[DFT (PBEsol)] isolated Cu adatom at the B-type step (triangular microfacet) on Rh(111): d(Rh)_min at the bottom of the step = 2.46 Å, Bader net atomic charge at the bottom of the step = 0.16 e, unsigned Hirshfeld atomic spin moment at the foot of the step = 0.00 μ_B